[LDA] InAu₈ (C2/m) (remark: doubtful: it includes the strain energy of another functional's geometry): energy of formation = -0.07 eV/atom
[r²SCAN] Al₂PbGaPt₁₂ (I4/mmm): energy of formation = -0.50 eV/atom
[PBEsol] GeScGaTe₄ (I4̄): energy of formation = -0.34 eV/atom
[PBEsol] zircon-type VHoO₄ (remark: doubtful: the run may have ended in a false, metastable or unconverged electronic or spin state): energy of formation = -2.97 eV/atom
[HSE06] Ca5ZnIn4 (P4/mmm) (remark: doubtful: it includes the strain energy of another functional's geometry): energy of formation = -0.43 eV/atom
[PBEsol] PtI₂Br (C2/c): energy of formation = -0.38 eV/atom
[r2SCAN+D3(BJ)-ATM+SOC] CdAs₂ (P4₁2₁2) (remark: doubtful: it includes the strain energy of another functional's geometry): energy of formation = -0.12 eV/atom; vs measured: CdAs2 (tetragonal, I4122): formation enthalpy -17.5 kJ/mol (298 K)
[SevenNet-0 (machine-learned potential)] Zr8Cu2GaPd (P422): energy of formation = -0.27 eV/atom
[r²SCAN] In₄Ag₂AsPTe₄ (C222): energy of formation = -0.36 eV/atom
[PBEsol] RuSc₆Se₂ (P6̄2m): energy of formation = -0.88 eV/atom
[r²SCAN] Pt₇Co (Fm3̄m): energy of formation = -0.09 eV/atom
[HSE06] YInO3 (P63cm) (remark: doubtful: it includes the strain energy of another functional's geometry): energy of formation = -2.74 eV/atom
[LDA] ordered Hf₀.₇₅Ti₀.₂₅S₀.₅Se₁.₅ (C2/m), 2D slab, 1L (remark: doubtful: it includes the strain energy of another functional's geometry): energy of formation = -1.35 eV/atom
[HSE06] AlRhRuTi (F4̄3m) (remark: doubtful: it includes the strain energy of another functional's geometry): energy of formation = -1.25 eV/atom
[HSE06] FeTaGe (P6₃mc) (remark: doubtful: it includes the strain energy of another functional's geometry): energy of formation = -0.14 eV/atom
[r²SCAN] Pd₄LaCaGe₂ (P6̄m2): energy of formation = -0.76 eV/atom